DFT results

Formula  Symmetry  Case  Method  Result
Ti<sub>2</sub>GaC  R3m, rhombohedral  uniaxial [1-100] strain of +1%  DFT (PBEsol)  density of states within about 0.2 eV of the Fermi level 0.324 states/eV per atom; mean Fermi velocity 4.392 10⁵ m/s; energy relative to the unstrained cell 1.221 meV/atom; uniaxial stress, positive in tension 2.872 GPa
MnGeN2  P63/mmc  -  HSE06 hybrid DFT  net magnetic moment 0.75 μB per atom